Computed values

1. orthorhombic RuB2: r2SCAN calculated density 7.58 g cm⁻³, energy relative to competing phases -14 meV atom⁻¹, energy of cohesion 6.54 eV atom⁻¹, DOS at EF 0.18 per eV per atom; vs experiment: density = 7.567 g/cm³ (X-ray)